First-principles data

HfPtS₄ [#10]; r²SCAN+D3(BJ); shortest center-to-vertex distance in the Hf coordination polyhedron: 2.527 Å; longest Hf bond length in the first coordination shell: 2.531 Å
Hf2SnPtS8 [P2/m]; PBE+D3(BJ); shortest center-to-vertex distance in the Hf coordination polyhedron: 2.527 Å; longest Hf bond length in the first coordination shell: 2.546 Å